{"formula": "HfSSe/MoSeS heterobilayer", "xc": "r2SCAN+rVV10 with HSE06 band edges", "remark": "this method failed a lab check: barrier for holes", "valence band lineup (MoSeS measured from HfSSe) [eV]": -0.0985}
{"formula": "Cu (001) on top of W-terminated WC (0001)", "xc": "r2SCAN+rVV10", "work of interfacial separation per unit area [J/m²]": 4.39, "min(W_sep, 2γ_metal) [J/m²]": 4.04, "contact angle [degrees]": 0, "separation between the metal and substrate slabs [Å]": 2.14}
{"formula": "rhombohedral GeTe (11-20) on TiO2 (110) [P4_2/mnm]", "xc": "r2SCAN+rVV10 with HSE06 band edges", "valence band lineup (GeTe measured from TiO2) [eV]": 3.09, "conduction band lineup (GeTe measured from TiO2) [eV]": 0.425}
{"formula": "GaN/a-Al0.5Ge0.5O1.5N0.17 interface", "xc": "r2SCAN with hybrid band edges", "remark": "a learned potential made the glass; this method failed a lab check: barrier for electrons", "conduction band lineup (Al0.5Ge0.5O1.5N0.17 measured from GaN) [eV]": 1.78}
{"formula": "orthorhombic YGe3 (010) grown on rhombohedral RbHoSe2 (10-14), lattice match 2", "xc": "r2SCAN+rVV10", "remark": "this method failed a lab check: work of separation", "interface separation energy [J/m²]": 0.769}
{"formula": "tetragonal BaS3 (101) grown on tetragonal PdSe (110)", "xc": "r2SCAN+rVV10", "interfacial dipole energy [eV]": -0.816}
{"formula": "In0.25Al0.3125Ga0.4375N–Al0.125Ga0.875N heterointerface, pseudomorphic on Cd0.0625Zn0.9375O(0001)", "xc": "HSE06+SOC", "remark": "this method failed a lab check: barrier for holes", "valence band lineup (In0.25Al0.3125Ga0.4375N measured from Al0.125Ga0.875N) [eV]": -0.0494}
{"formula": "B1 NaI (110) on TiO2 (110) [P4_2/mnm], lattice match 2", "xc": "r2SCAN+rVV10 with HSE06 band edges", "valence band lineup (NaI measured from TiO2) [eV]": 1.22, "conduction band lineup (NaI measured from TiO2) [eV]": 2.31}